DFT results

crystal, symmetry, theory, RPA formation energy per P atom [eV]
BeSiP2, I-42d, derived from the RPA on formation and cohesion (on PBEsol's orbitals), -0.96
BeBP2, "I-42d, no. 122", derived from the RPA on formation and cohesion (on PBEsol's orbitals), -0.36
Nb2P5, P21/m, derived from the RPA on formation and cohesion (on PBEsol's orbitals), -0.89